First-principles data

When an isolated Cu adatom on one Co layer pseudomorphic with Rh(111) is calculated with DFT-PBEsol (remark: the added element's arrangement is assumed), the energy change on exchange with a surface atom is 0.226 eV.
We ran DFT-PBEsol on an isolated Mo adatom on Pt(111) under 3% biaxial tensile strain and found that its energy change on exchange with a surface atom is -1.208 eV.